Simulation summary

compound	symmetry	method	bulk modulus [GPa]	measured
titania	Fd-3m, No. 227	BEEF-vdW	88	TiO2 (rutile, P42/mnm): bulk modulus = 216 GPa (isothermal)